Compound, Theory, Grain boundary segregation free energy [eV], Most negative segregation energy [eV], Volume increase per atom of solute in solid solution [Å^3]
iodine in copper at 900 K, DFT (r2SCAN), -1.21, -1.49, 16.4
manganese in copper at 800 K, DFT (r2SCAN), -0.239, -0.346, 3.48